Computed values

| Formula | Space group | Case | Theory | Result |
|---|---|---|---|---|
| Ba2GeAs2 | P21/c, no. 14 | - | DFT (r2SCAN) | mean distance from Ba to its 7 nearest neighbours 3.434 Å |
| Ti2Ru6C | Fm-3m | - | TPSS | density of states within about 0.4 eV of the Fermi level 0.976 states/eV per atom |
| SrTlO2Br | P21/m | - | DFT (r2SCAN) | volume 24.9 Å³/atom |
| ZnSnCdO3 | P21/m, no. 11 | Cu_Zn center, sublattice concentration 1/4 | r2SCAN+D3(BJ) | net spin moment of the cell 1 μB; largest spin moment on one atom 0.638 μB |
| AuPd2Hf2 | Cmcm, no. 63 | (001) facet, 9.7 Å slab | DFT (r2SCAN) | density of states within about 0.2 eV of the Fermi level 0.621 states/eV per atom |
| Mn2Co3Ge | P-3m1 | (10-10) surface, 6.9 Å film | hybrid DFT (HSE06) | net magnetic moment 1.95 μB/atom |
| Au3SrSi2 | C2/m, no. 12 | (100) facet, 21.9 Å slab | WC | density of states within about 0.2 eV of the Fermi level 0.338 states/eV per atom |
| VSiTe | P4/nmm | I substituting for Te, 1 in 8 | optB88-vdW | density of states within about 0.4 eV of the Fermi level 0.620 states/eV per atom |